RbCl$_2$F in P4/mmm, tetragonal, neutral Cl monovacancy ($\mathrm{V_{Cl}}$), 32-atom cell
functional: LDA
M$_{tot}$ per cell: 1 Bohr magnetons
largest local magnetic moment (spin contribution): 0.648 Bohr magnetons

KScSeTe in R3m, (11-20) surface, 6.1 Å film
functional: AM05
remark: doubtful: it includes the strain energy of another functional's geometry
surface energy: 0.5 J/m²